First-principles data

When Ti3Nb3C4Si2 [P3m1] is calculated with r²SCAN, the density is 5.806 g cm⁻³, the average nearest-neighbor distance is 2.239 Å, the cell parameter a is 3.129 Å, the cell length c is 17.76 Å and the avg. 1NN shell distance (Nb site) is 2.228 Å.
We ran r²SCAN on Cs2K3NaH4Br2 [Amm2] and found that its density is 2.420 g cm⁻³, its average nearest-neighbor distance is 2.767 Å, its cell parameter a is 6.968 Å, its length of lattice vector b is 6.965 Å, its cell length c is 16.11 Å and its mean bond length between the Br site and its 2 nearest neighbours is 3.197 Å.
When ditantalum carbide (Ta2C) [R-3m] is calculated with r²SCAN, the density is 14.83 g cm⁻³, the average nearest-neighbor distance is 2.178 Å, the cell parameter a is 3.110 Å, the cell length c is 15.00 Å and the mean bond length between the Ta site and its 3 nearest neighbours is 2.178 Å. In experiments on Ta2C (hexagonal), the density is 15 g/cm³ (theoretical).
We ran r²SCAN on PtAu [R-3m] and found that its density is 19.97 g cm⁻³, its average nearest-neighbor distance is 2.828 Å, its cell parameter a is 2.828 Å, its cell length c is 14.12 Å and its mean bond length between the Au site and its 12 nearest neighbours is 2.846 Å.
When GaAl2BAs4 [P3m1] is calculated with HSE, the density is 4.376 g cm⁻³, the average nearest-neighbor distance is 2.312 Å, the cell parameter a is 3.849 Å, the cell length c is 12.84 Å and the avg. 1NN shell distance (As site) is 2.370 Å.
We ran r²SCAN on SbGaSO6 [P312] and found that its density is 5.404 g cm⁻³, its average nearest-neighbor distance is 1.785 Å, its cell parameter a is 4.859 Å, its cell length c is 4.803 Å and its mean bond length between the Sb site and its 6 nearest neighbours is 2.318 Å.
When SrNiSO6 [P312] is calculated with r²SCAN, the density is 4.430 g cm⁻³, the average nearest-neighbor distance is 1.775 Å, the cell parameter a is 4.698 Å, the cell length c is 5.381 Å and the mean bond length between the S site and its 6 nearest neighbours is 1.662 Å.
We ran r²SCAN on Rh4As4SO3 [Cm] and found that its density is 7.504 g cm⁻³, its average nearest-neighbor distance is 2.034 Å, its cell parameter a is 9.060 Å, its length of lattice vector b is 6.978 Å, its cell length c is 7.115 Å and its cell angle beta (conventional cell) is 128.9 degrees.
We ran r²SCAN on RhAl3 [P4/nmm] and found that its density is 5.131 g cm⁻³ and its average nearest-neighbor distance is 2.630 Å.
We ran r²SCAN on Au2ZnSnS4 [I-42m] and found that its density is 6.488 g cm⁻³, its average nearest-neighbor distance is 2.405 Å, its cell parameter a is 5.536 Å and its mean bond length between the Au site and its 4 nearest neighbours is 2.501 Å.
We ran r²SCAN on AlSbO4 [P2/c] and found that its density is 5.892 g cm⁻³, its average nearest-neighbor distance is 1.910 Å, its cell parameter a is 4.463 Å, its length of lattice vector b is 5.453 Å, its cell length c is 4.928 Å and its cell angle beta (conventional cell) is 90.21 degrees.
We ran r²SCAN on BaMgCu [P-6m2] and found that its density is 4.017 g cm⁻³, its average nearest-neighbor distance is 3.032 Å, its cell parameter a is 4.728 Å, its cell length c is 4.809 Å and its mean bond length between the Cu site and its 3 nearest neighbours is 2.729 Å.
When InAl3BP5 [R3m] is calculated with r²SCAN, the density is 3.027 g cm⁻³, the average nearest-neighbor distance is 2.276 Å, the cell parameter a is 3.812 Å, the cell length c is 47.26 Å and the avg. 1NN shell distance (P site) is 2.346 Å.
When Hf3TiRh4P4 [P-43m] is calculated with HSE, the density is 9.208 g cm⁻³, the average nearest-neighbor distance is 2.517 Å, the cell parameter a is 5.865 Å and the mean bond length between the P site and its 4 nearest neighbours is 2.540 Å.
We ran GGA-PBEsol on strontium zirconium oxide (SrZrO3) [R3c] and found that its density is 5.482 g cm⁻³, its average nearest-neighbor distance is 2.158 Å, its cell parameter a is 5.806 Å, its cell length c is 14.12 Å and its mean bond length between the Zr site and its 6 nearest neighbours is 2.089 Å. Experimentally, SrZrO3 (Pnma) has a density of 5.48 g/cm³.
We ran HSE on LiSrSb [P63/mmc] and found that its density is 4.272 g cm⁻³, its average nearest-neighbor distance is 3.002 Å, its cell parameter a is 4.785 Å, its cell length c is 8.481 Å and its mean bond length between the Sb site and its 3 nearest neighbours is 2.763 Å.
We ran r²SCAN on ordered Si0.125Ge0.875 [P3m1] and found that its density is 4.968 g cm⁻³, its average nearest-neighbor distance is 2.430 Å, its cell parameter a is 3.980 Å, its cell length c is 13.07 Å and its mean bond length between the Si site and its 4 nearest neighbours is 2.418 Å.
When AuBiW2O8 [I-4] is calculated with r²SCAN, the density is 9.165 g cm⁻³, the average nearest-neighbor distance is 1.908 Å, the cell parameter a is 5.335 Å, the cell length c is 11.48 Å and the mean bond length between the Au site and its 8 nearest neighbours is 2.554 Å.
We ran r²SCAN on PdAuIn4 [P4/mmm] and found that its density is 9.314 g cm⁻³, its average nearest-neighbor distance is 2.785 Å, its cell parameter a is 4.573 Å, its cell length c is 6.501 Å and its mean bond length between the Pd site and its 8 nearest neighbours is 2.775 Å.
We ran GGA-PBEsol on yttrium oxide sulfide (Y2O2S) [C2/c] and found that its density is 4.840 g cm⁻³, its average nearest-neighbor distance is 2.329 Å, its cell parameter a is 9.220 Å, its length of lattice vector b is 7.348 Å, its cell length c is 6.557 Å and its cell angle beta (conventional cell) is 131.6 degrees. When Y2O2S (P-3m1) is measured, the density is 4.9 g/cm³ (Tb-activated phosphor).
When ZnY2O4 [Fd-3m] is calculated with r²SCAN, the density is 5.133 g cm⁻³, the average nearest-neighbor distance is 2.141 Å, the cell parameter a is 9.264 Å and the mean bond length between the Zn site and its 4 nearest neighbours is 2.089 Å.
We ran r²SCAN on BaCa4Mg [P4/mmm] and found that its density is 2.081 g cm⁻³, its average nearest-neighbor distance is 3.714 Å, its cell parameter a is 4.029 Å, its cell length c is 15.82 Å and its mean bond length between the Ba site and its 12 nearest neighbours is 4.212 Å.
We ran r²SCAN on NbMoCu [P4/nmm] and found that its density is 9.195 g cm⁻³, its average nearest-neighbor distance is 2.665 Å, its cell parameter a is 3.208 Å, its cell length c is 8.856 Å and its mean bond length between the Nb site and its 9 nearest neighbours is 2.728 Å.
We ran r²SCAN on TaGa2Co [F222] and found that its density is 11.06 g cm⁻³, its average nearest-neighbor distance is 2.666 Å, its mean interatomic distance between cobalt and its 12 nearest neighbouring atoms is 2.722 Å and its mean interatomic distance between gallium and its 12 nearest neighbouring atoms is 2.722 Å.
We ran r²SCAN on Nb3Ti4Mo [P4/mmm] and found that its density is 6.912 g cm⁻³, its average nearest-neighbor distance is 2.777 Å, its cell parameter a is 3.183 Å, its cell length c is 13.43 Å and its avg. 1NN shell distance (Ti site) is 2.918 Å.
When Mg3Cu2In [P4/mmm] (-1.5% isotropic strain within the (001) plane) is calculated with r²SCAN, the density is 5.023 g cm⁻³, the average nearest-neighbor distance is 2.746 Å and the shortest In–X distance (X in the first shell) is 3.052 Å.
We ran r²SCAN on Lu8Si5C [I-4] and found that its density is 8.716 g cm⁻³, its average nearest-neighbor distance is 2.649 Å, its cell parameter a is 8.296 Å, its cell length c is 8.595 Å and its avg. 1NN shell distance (Lu site) is 3.024 Å.
We ran r²SCAN on NbMoCo2 [Cmmm] and found that its density is 9.639 g cm⁻³, its average nearest-neighbor distance is 2.638 Å, its cell parameter a is 5.361 Å, its length of lattice vector b is 7.326 Å, its cell length c is 2.691 Å and its mean bond length between the Nb site and its 12 nearest neighbours is 2.654 Å.
When Ir4Sb3AsSe4 [R3] is calculated with r²SCAN, the density is 10.78 g cm⁻³, the average nearest-neighbor distance is 2.537 Å, the cell parameter a is 8.682 Å, the cell length c is 10.80 Å, the mean interatomic distance between antimony and its 4 nearest neighbouring atoms is 2.598 Å and the mean interatomic distance between arsenic and its 4 nearest neighbouring atoms is 2.513 Å.
We ran r²SCAN on Li3NbSeTe3 [R3m] and found that its density is 4.281 g cm⁻³, its average nearest-neighbor distance is 2.609 Å, its cell parameter a is 11.50 Å, its cell length c is 5.846 Å and its mean bond length between the Li site and its 5 nearest neighbours is 3.140 Å.
We ran r²SCAN on Sr3YSi4 [Cm] and found that its density is 3.706 g cm⁻³, its average nearest-neighbor distance is 2.800 Å, its cell parameter a is 9.262 Å, its length of lattice vector b is 7.959 Å, its cell length c is 6.097 Å and its cell angle beta (conventional cell) is 112.3 degrees.
We ran r²SCAN on Mo2WSi6 [C222] and found that its density is 7.543 g cm⁻³, its average nearest-neighbor distance is 2.555 Å, its cell parameter a is 4.584 Å, its length of lattice vector b is 7.935 Å, its cell length c is 6.587 Å and its mean bond length between the Mo site and its 10 nearest neighbours is 2.614 Å.